Calculated properties

baddeleyite (ZrO2), Os_Zr, charge 0, spin 1, about C1 symmetry, nucleus: Os with 6 O at 1.92 to 2.15 Å, part of the defect and with the most spin by PBEsol on HSE06 geometries (remark: transition-metal guests' couplings missed their lab check; much of the isotropic part may be the PAW potential's error; the PAW potential made test molecules' isotropic parts too large; the orbital term is left out, and may be large; the isotropic part lacks core polarization) -> A_iso(¹⁸⁹Os) -184 MHz